Computed values

crystal	space group	method	remark	formation energy [eV per atom]
RhCuRu4Ti6	I4/mmm, no. 139	optB88-vdW	doubtful: it includes the strain energy of another functional's geometry	-0.65
ordered ZrS1.5Se0.5	Pmn2_1, no. 31	PET-MAD-S 1.6+D3(BJ) (machine-learned potential)	-	-1.81
CaGa4	C2/m	vdW-DF-C09	doubtful: it includes the strain energy of another functional's geometry	-0.41
Sn2Pt	P2_1/c, no. 14	HSE	doubtful: it includes the strain energy of another functional's geometry	-0.50
Sn2Cd2Ag3CuSe8	C2, no. 5	GGA-PBEsol	-	-0.30
AtBr3	Cmc2_1, no. 36	HSE06+D3(BJ)	doubtful: it relaxed to a cell whose proportions differ from the given one's by over 8%	-0.43
AuCa2Ge2	C2/m, no. 12	vdW-DF3-opt1	doubtful: it includes the strain energy of another functional's geometry	-0.76
TbNiAl2	Cmcm	r²SCAN	-	-0.69